We ran r2SCAN on Ca/Sn co-substituted wurtzite GaN with cation-site fractions of 12.5% Ca and 12.5% Sn (zero stress, single Ga<sub>36</sub>Ca<sub>6</sub>Sn<sub>6</sub>N<sub>48</sub> SQS, lowest-energy unconstrained switching path found, 48 f.u. reversed) (remark: not checked against measurements) and found that its switching barrier is 79.6 meV per formula unit.
When hexagonal wurtzite AlN with 4.17% anion-site As doping (Al<sub>48</sub>N<sub>46</sub>As<sub>2</sub> cell relaxed to zero stress, spatially uniform P reversal passing through the layered hexagonal configuration) is calculated with HSE06 on r2SCAN+rVV10 geometries (remark: not checked against measurements), the switching barrier is 296.9 meV per formula unit.